Computed values

(60-61) twin grain boundary in WC-structure TaN; RPBE (remark: not checked against measurements; a lower structure may exist); GBE (grain boundary energy) 2.088 J m-2